Calculations on Ti3AlC2 (P63/mmc) with r2SCAN meta-GGA yield a V/N of 12.7 Å³ per atom.
With r2SCAN meta-GGA, we obtain for Y₄Au₃Zn (P4/mmm) (under biaxial strain of -3% in the (001) plane) a V/N of 22.3 Å³ per atom.
Calculations on TiV2Ga3 (Cmmm) with r2SCAN+D3(BJ) yield a V/N of 14.0 Å³ per atom.
With r2SCAN meta-GGA, we obtain for NbReS₃Se (P3m1) a calculated energy gap of 0.00 eV.
With r2SCAN+D3(BJ), we obtain for NbPt3S8 (P-3m1) (+2.4% biaxial strain in the (0001) plane) a mean density of states in a window of roughly ±0.4 eV centred on EF of 0.215 states/eV per atom, an E_strain of 13.98 meV per atom and a mean in-plane normal stress in the tension-positive convention of 4.880 GPa.
With HSE06 hybrid DFT, we obtain for Ba₃ZnP₂O (P4/mmm) a calculated minimum direct band gap of 1.267 eV and a hole eff. mass (directional harmonic avg.) of 0.377 m_e.
With HSEsol+SOC, we obtain for In3Ag2Co2Sb3 (P3m1) (-3.6% uniaxial strain along [1-100], other dimensions held) a calculated energy gap of 0.00 eV.
With r2SCAN meta-GGA, we obtain for GaBPAs (R3m) (remark: without LO-TO splitting) a top zone-centre optical mode of 716 cm^-1.
Calculations on SrGe4Se4S (Immm) with HSE06 hybrid DFT yield a ρ of 5.130 g/cm³, an average nearest-neighbor distance of 2.792 angstrom, a cell parameter a of 4.039 angstrom, a b of 5.708 angstrom, a c of 20.39 angstrom and a mean bond length between the Ge site and its 6 nearest neighbours of 2.840 angstrom.
With r2SCAN meta-GGA, we obtain for ZrNb₂Al₄ (I4/mmm) a V/N of 17.5 Å³ per atom.
With DFT (PBEsol), we obtain for Zr5Ge3 (P63/mcm) (-1% biaxial strain in the (0001) plane) a V/N of 19.0 Å³ per atom.
With DFT (PBEsol), we obtain for SnGa4Te7 (Pc) a formation energy from the elements of -0.26 eV atom⁻¹.
Calculations on Ag₂CdSiS₃Te (Pm) with HSE06 hybrid DFT yield a configurational energy (Cm ordering taken as zero) of 0.191 meV per atom.
Calculations on AuCu₄In (Cmmm) with PET-OMat-S (machine-learned potential) yield a K0 of 122 GPa.
With r2SCAN meta-GGA, we obtain for MgCo₆GaC₂ (Fm-3m) (uniaxially strained by +1.5% along [111]) a magnetization M of 0.52 Bohr magnetons per atom.
With PET-OMat-S (machine-learned potential), we obtain for ScPdNiGa (P6₃mc) a frequency of the lowest Γ-point optical mode (negative values denote imaginary frequencies) of 74.78 cm^-1.